Computed values

atomic Si adsorbed on Si-terminated C54-TiSi2(111) precovered with 8.8 Si per nm², 1.82 nm² cell / rev-vdW-DF2 (remark: the search may have missed a lower arrangement of the layer) / d<sub>min</sub>(Si_ads-Si_surf) 2.41 Å / smallest bond length between Si of the adsorbate and Ti of the surface 2.88 Å
SiHI2 adsorbed on Si-terminated NbSi2(10-12) precovered with 13.7 Si per nm², 1.53 nm² cell / rev-vdW-DF2 (remark: the layer has a lower arrangement that the search missed) / d<sub>min</sub>(Si_ads-Si_surf) 2.35 Å / max. I-Si bond length (adsorbate) 2.50 Å / silicon–hydrogen bond length in the adsorbate 1.50 Å
SiH<sub>3</sub> adsorbed on Si-terminated tetragonal WSi<sub>2</sub>(112) precovered with 4.0 N(CH<sub>3</sub>)<sub>2</sub> per nm², 1.24 nm² cell / rev-vdW-DF2 / d<sub>min</sub>(Si_ads-Si_surf) 2.37 Å / max. Si-H bond length (adsorbate) 1.50 Å
SiI<sub>3</sub> adspecies on the Si termination of Mo<sub>5</sub>Si<sub>3</sub>(110) / rev-vdW-DF2 (remark: some starts fell apart, so it may be short-lived) / d<sub>min</sub>(Si_ads-Si_surf) 2.51 Å
SiN(CH3)2 adsorbed on Ru/Si-terminated CsCl-type RuSi(110) precovered with 14.4 Si per nm², 0.97 nm² cell / rev-vdW-DF2 (remark: the surface itself rearranges) / d<sub>min</sub>(Si_ads-Si_surf) 2.29 Å / carbon–nitrogen bond length in the adsorbate 1.46 Å / nitrogen–silicon bond length in the adsorbate 1.73 Å